Calculated properties

w-AlN, substitutional manganese on the aluminum site, charge +2, spin 1, about C3v symmetry; DFT-HSE06; sum of Al atomic spin populations 0.07 electrons; sum of Mn atomic spin populations 2.21 electrons; sum of N atomic spin populations -0.28 electrons
alpha-Al2O3, nickel in an interstitial position, charge +2, spin 1, about S6 symmetry; DD-PBE0 on HSE06 geometries; sum of Al atomic spin populations -0.01 electrons; sum of Ni atomic spin populations 1.66 electrons; sum of O atomic spin populations 0.34 electrons